DFT results

Compound	Symmetry	Case	Functional	Remark	Result	lab value
B$_2$NP	No. 160	biaxial ε$_∥$ = +1.5%, (10-10) plane	hybrid DFT (HSE06)	-	cell length c 14.60 angstrom; mass density 3.110 g/cm3; average nearest-neighbor distance 1.686 angstrom; shortest bond length from B to its first coordination sphere 1.589 angstrom; longest B–neighbour distance in the first coordination sphere 1.990 angstrom; perpendicular strain ε$_⊥$ along the (10-10) normal -0.507 %	-
B$_2$PAs	No. 115	[100] axis strained uniaxially by -3.6%	DFT (r2SCAN)	-	cell length c 4.698 angstrom; mass density 4.311 g/cm3; average nearest-neighbor distance 1.974 angstrom; shortest bond length from B to its first coordination sphere 1.946 angstrom; longest B–neighbour distance in the first coordination sphere 2.049 angstrom; average transverse strain 0.410 %	-
D022 tantalum trialuminide	No. 139	biaxial ε$_∥$ = -0.5%, (100) plane	DFT (r2SCAN)	-	cell length c 8.462 angstrom; mass density 7.000 g/cm3; average nearest-neighbor distance 2.709 angstrom; shortest bond length from Al to its first coordination sphere 2.709 angstrom; longest Al–neighbour distance in the first coordination sphere 2.860 angstrom; perpendicular strain ε$_⊥$ along the (100) normal 0.294 %	unstrained TaAl3 (D022, I4/mmm): a = 3.839, c = 8.535 Å; unstrained TaAl3 (I4/mmm): density = 6.9 g/cm³
BeSe	P4/nmm	+1% uniaxial strain along [100]	HSE06+D3	-	cell length c 5.732 angstrom; mass density 3.892 g/cm3; average nearest-neighbor distance 2.242 angstrom; shortest bond length from Be to its first coordination sphere 2.242 angstrom; longest Be–neighbour distance in the first coordination sphere 2.251 angstrom; average transverse strain -0.202 %	unstrained BeSe (sphalerite, F-43m): density = 4.315 g/cm³
CaReF$_6$	No. 148	biaxial ε$_∥$ = -1%, (11-20) plane	DFT-PBEsol	-	cell length c 14.37 angstrom; mass density 3.986 g/cm3; average nearest-neighbor distance 1.988 angstrom; shortest bond length from Re to its first coordination sphere 1.952 angstrom; longest Re–neighbour distance in the first coordination sphere 1.953 angstrom; perpendicular strain ε$_⊥$ along the (11-20) normal -0.096 %	-
Ca2Au2PBi	P3m1	at 4 GPa	DFT-PBEsol	doubtful	cell length c 7.300 angstrom	-
RbIn$_2$TlSe$_4$	No. 187	biaxial ε$_∥$ = +2%, (10-10) plane	DFT (r2SCAN)	-	cell length c 15.94 angstrom; mass density 6.044 g/cm3; average nearest-neighbor distance 2.921 angstrom; shortest bond length from Se to its first coordination sphere 2.758 angstrom; longest Se–neighbour distance in the first coordination sphere 2.826 angstrom; perpendicular strain ε$_⊥$ along the (10-10) normal -1.538 %	-
ordered In$_{0.5}$Al$_{0.5}$P	No. 115	biaxial ε$_∥$ = +3%, (100) plane	DFT (r2SCAN)	-	cell length c 11.74 angstrom; mass density 3.526 g/cm3; average nearest-neighbor distance 2.469 angstrom; shortest bond length from In to its first coordination sphere 2.552 angstrom; longest In–neighbour distance in the first coordination sphere 2.588 angstrom; perpendicular strain ε$_⊥$ along the (100) normal -1.710 %	-
H$_2$AsPZrO$_6$	No. 143	-	r2SCAN+D3(BJ)	doubtful	cell length c 5.574 angstrom	-
CuPt-ordered In$_{0.5}$Ga$_{0.5}$P	No. 160	biaxial ε$_∥$ = +2%, (10-10) plane	DFT (r2SCAN)	-	cell length c 20.15 angstrom; mass density 4.340 g/cm3; average nearest-neighbor distance 2.428 angstrom; shortest bond length from In to its first coordination sphere 2.516 angstrom; longest In–neighbour distance in the first coordination sphere 2.592 angstrom; perpendicular strain ε$_⊥$ along the (10-10) normal -1.269 %	-
InBP$_2$	No. 160	[1-100] axis strained uniaxially by -1.2%	DFT (r2SCAN)	-	cell length c 18.84 angstrom; mass density 4.282 g/cm3; average nearest-neighbor distance 2.120 angstrom; shortest bond length from P to its first coordination sphere 1.938 angstrom; longest P–neighbour distance in the first coordination sphere 2.211 angstrom; average transverse strain 0.294 %	-
Zr3PtS3Se5	P3m1	-	r2SCAN+rVV10	doubtful	cell length c 23.49 angstrom	-
BaYZn$_2$Ge$_2$	No. 164	-	DFT (r2SCAN)	doubtful: two programs disagree under PBEsol	cell length c 9.047 angstrom	-
aluminium monotelluride	No. 166	biaxial ε$_∥$ = +0.75%, (0001) plane	r2SCAN+D3(BJ)	doubtful: two programs disagree under rev-vdW-DF2	cell length c 25.82 angstrom; perpendicular strain ε$_⊥$ along the (0001) normal -0.434 %	-
scheelite strontium tungsten oxide	No. 88	[110] axis strained uniaxially by -1.5%	DFT (r2SCAN)	-	cell length c 11.98 angstrom; mass density 6.369 g/cm3; average nearest-neighbor distance 1.916 angstrom; shortest bond length from W to its first coordination sphere 1.783 angstrom; longest W–neighbour distance in the first coordination sphere 1.787 angstrom; average transverse strain 0.457 %	unstrained SrWO4 (scheelite, I41/a): a = 5.419, c = 11.955 Å (303 K, X-ray powder diffraction), density = 6.35 g/cm³ (calculated from X-ray cell)
AlB2-type magnesium diboride	-	[11-20] axis strained uniaxially by -3%	DFT (r2SCAN)	-	cell length c 3.527 angstrom; mass density 2.720 g/cm3; average nearest-neighbor distance 1.987 angstrom; shortest bond length from Mg to its first coordination sphere 2.467 angstrom; longest Mg–neighbour distance in the first coordination sphere 2.519 angstrom; average transverse strain 0.447 %	unstrained MgB2 (AlB2 type, P6/mmm): a = 3.083, c = 3.521 Å; unstrained MgB2 (hexagonal, P6/mmm): density = 2.57 g/cm³ (298 K)
Sr$_2$OsGa	No. 160	-	DFT (r2SCAN)	doubtful: two programs disagree under PBEsol	cell length c 25.03 angstrom	-
Ti$_4$Pt$_4$In$_2$BiSb	No. 82	[110] axis strained uniaxially by +3%	DFT (r2SCAN)	-	cell length c 12.34 angstrom; mass density 10.41 g/cm3; average nearest-neighbor distance 2.664 angstrom; shortest bond length from Sb to its first coordination sphere 2.661 angstrom; longest Sb–neighbour distance in the first coordination sphere 2.681 angstrom; average transverse strain -0.912 %	-
AgTlGeF$_6$	No. 149	biaxial ε$_∥$ = -1.5%, (0001) plane	DFT (r2SCAN)	doubtful: two programs disagree under PBEsol	cell length c 5.500 angstrom	-
RbLaIn$_2$Cl$_6$	No. 146	biaxial ε$_∥$ = +0.8%, (10-10) plane	DFT (r2SCAN)	-	cell length c 19.32 angstrom; mass density 3.064 g/cm3; average nearest-neighbor distance 2.895 angstrom; shortest bond length from La to its first coordination sphere 2.778 angstrom; longest La–neighbour distance in the first coordination sphere 2.832 angstrom; perpendicular strain ε$_⊥$ along the (10-10) normal -1.075 %	-
SrCa$_2$LaNi	No. 123	biaxial ε$_∥$ = -0.75%, (100) plane	DFT (r2SCAN)	-	cell length c 5.289 angstrom; mass density 3.362 g/cm3; average nearest-neighbor distance 3.011 angstrom; shortest bond length from Sr to its first coordination sphere 3.927 angstrom; longest Sr–neighbour distance in the first coordination sphere 4.131 angstrom; perpendicular strain ε$_⊥$ along the (100) normal 0.475 %	-
rutile SnO2	P42/mnm	+2% biaxial strain in the (100) plane	hybrid DFT (HSE06)	-	cell length c 3.252 angstrom; mass density 6.844 g/cm3; average nearest-neighbor distance 2.059 angstrom; shortest bond length from O to its first coordination sphere 2.059 angstrom; longest O–neighbour distance in the first coordination sphere 2.080 angstrom; perpendicular strain ε$_⊥$ along the (100) normal -2.513 %	unstrained SnO2 (P42/mnm): a = 4.737, c = 3.186 Å (powder, Guinier X-ray diffraction); unstrained SnO2 (rutile, P42/mnm): density = 6.85 g/cm³
Zn$_5$S$_2$Se$_2$Te	No. 160	biaxial ε$_∥$ = +1.5%, (10-10) plane	DFT (r2SCAN)	-	cell length c 49.74 angstrom; mass density 4.892 g/cm3; average nearest-neighbor distance 2.413 angstrom; shortest bond length from Zn to its first coordination sphere 2.337 angstrom; longest Zn–neighbour distance in the first coordination sphere 2.662 angstrom; perpendicular strain ε$_⊥$ along the (10-10) normal -1.133 %	-
Al7InO12	Pm	-	DFT (r2SCAN)	doubtful: two programs disagree under PBEsol	cell length c 14.40 angstrom	-